DFT results

Compound & Symmetry & Case & Method & Result \\
\hline
TaMnPt2 & P4/mmm & neutral Mn vacancy & DFT (r2SCAN) & change of the net moment by a vacancy 4.75 μB \\
LaRhIn & P-62m & - & r2SCAN, harmonic & lowest optical phonon at Γ (negative if imaginary) by r2SCAN 65 cm⁻¹; highest phonon at Γ without the LO shift by r2SCAN 169 cm⁻¹; lowest phonon among the waves that double the cell (negative if imaginary) by r2SCAN 38 cm⁻¹; most imaginary phonon (negative, or 0 if there is none) by r2SCAN 0 cm⁻¹; top of the phonon spectrum by r2SCAN 179 cm⁻¹; mean phonon frequency by r2SCAN 96 cm⁻¹ \\